DFT results

We ran transition-state theory on r2SCAN+rVV10 on the reaction Hf(NMe2)4 → C8H23HfN4* + H* (by C-H scission; Hf(NMe2)4 = tetrakis(dimethylamido)hafnium) at a full inhibitor layer of butylsilane (bound by SiH3(nBu) → SiC4H10* + H2; 6.3 per nm²) on bare (0001) face of ruthenium (1.57 nm² cell, gas at 10 Pa) (remark: not checked against measurements; a surface atom is drawn up, over an unknown barrier; from a constrained structure, not a true saddle; the inhibitors move aside, over an unknown barrier; the reference layer relaxed to a lower form; with estimated vibrations) and found that its log10 of the prefactor of the reaction from the adsorbed state in s⁻¹ (250 °C) is 8.6 and its log10 of the rate constant of the reaction from the adsorbed state in s⁻¹ (250 °C) is -59.9.